{"formula": "cubic indium oxide", "case": "W_In-V_In associate, charge +1, spin 1/2, on the In site with 6 O at a mean 2.18 Å and the In site with 6 O at a mean 2.19 Å, about C1 symmetry, nucleus: In with 6 O at 2.15 to 2.20 Å, 4.51 Å from the atom with the most spin", "xc": "PBEsol on HSE06 geometries", "remark": "this charge is never the stable one; the isotropic part lacks core polarization", "isotropic hyperfine coupling constant a_iso for ¹¹⁵In [MHz]": -40.2, "¹¹⁵In anisotropic HF coupling A_aniso (A∥ = A_iso + 2A_aniso) [MHz]": 1.89}